With r2SCAN on r2SCAN+rVV10 geometries, we obtain for an N atom (in C11H24N3Zr; bonded to 2 C and Zr; N-C 1.45 Å, N-Zr 2.11 Å) of reacted ZrCp(NMe2)3 (turned into C11H24N3Zr (with H from the slab, on O)) on β-Si3N4(0001) with 6.0 OH and 6.0 NH per nm² (coverage 0.67 per nm²) (remark: the surface is metastable, as it has a lower form; other products may be lower) a Q_Bader of N (ground state) of -1.27 e, a final-state Bader charge of N, including the core-hole charge of -1.20 e and an extra electrons in the adsorbate's Bader volumes with the core hole relative to the ground state (overestimate of charge transfer) of 0.09.
With r2SCAN on r2SCAN+rVV10 geometries, we obtain for an N atom (in C8H27HfN4; bonded to H, 2 C and Hf; donating an H bond to O; one of 3 alike) of reacted Hf(NMe2)4 (turned into C8H27HfN4 (with H3 from the slab, on O)) on fully oxygen-covered TiN(111), with the O adatoms extending the N sublattice and a third of them carrying H (θ = 0.62 nm⁻²) (remark: an idealized termination; other products may be lower; the hole is probably overscreened in this small cell) a final-state Bader charge of N, including the core-hole charge of -1.22 e and an extra electrons in the adsorbate's Bader volumes with the core hole relative to the ground state (overestimate of charge transfer) of 0.51.
With r2SCAN on r2SCAN+rVV10 geometries, we obtain for an N atom (in C8H25HfN4; bonded to 2 C and Hf; one of 3 alike) of reacted Hf(NMe2)4 (turned into C8H25HfN4 (with H from the slab, on F)) on GaN(10-10), with one F on each top Ga and one H on each top N (θ = 1.01 nm⁻²) (remark: other products may be lower) a Q_Bader of N (ground state) of -1.28 e, a final-state Bader charge of N, including the core-hole charge of -1.20 e, an extra electrons in the adsorbate's Bader volumes with the core hole relative to the ground state (overestimate of charge transfer) of 0.11 and a spread of the N 1s initial-state shifts across like atoms (highest minus lowest) of 0.35 eV.
With r2SCAN on r2SCAN+rVV10 geometries, we obtain for an N atom (in N2, which has no bond to the surface; bonded to N; one of 2 alike) of reacted N2O (split into N2 (with no bond to the surface) and O (on P)) on InP(110) (clean surface) (θ = 0.68 nm⁻²) (remark: other products may be lower; less sure, as electrons probably drifted into a level that the hole pulls down; a charge-transfer final state, so the main line may lie higher) a final-state Bader charge of N, including the core-hole charge of -0.55 e and an extra electrons in the adsorbate's Bader volumes with the core hole relative to the ground state (overestimate of charge transfer) of 0.66.
With DFT (r2SCAN), we obtain for a substitutional Be impurity at the Al site complexed with a substitutional S impurity at the N site in wurtzite aluminium nitride (q = 0) a N Bader charge (mean of 3 atoms, 2.2 Å from defect centre) of -2.39 e, an Al Bader charge (mean of 3 atoms, 2.8 Å from defect centre) of 2.37 e, a q_Bader(Al) for one atom 2.9 Å from the defect center of 2.40 e, a q_Bader(N) for one atom 3.0 Å from the defect center of -2.39 e, an Al Bader charge (mean of 2 atoms, 3.1 Å from defect centre) of 2.40 e and an Al Bader charge (mean of 2 atoms, 3.5 Å from defect centre) of 2.40 e.
With r2SCAN on r2SCAN+rVV10 geometries, we obtain for an N atom (in a molecule with no bond to the surface; bonded to C and W; one of 2 alike) of intact adsorbed W(NtBu)2(NMe2)2 on (101) face of alpha-cristobalite SiO2 with 2.4 O-bound trimethylsilyl groups and 2.4 OH groups per square nanometre (θ = 0.61 nm⁻²) (remark: one of several forms of this termination) a Q_Bader of N (ground state) of -1.25 e, a final-state Bader charge of N, including the core-hole charge of -1.13 e, an extra electrons in the adsorbate's Bader volumes with the core hole relative to the ground state (overestimate of charge transfer) of 0.05 and a spread of the N 1s initial-state shifts across like atoms (highest minus lowest) of 0.19 eV.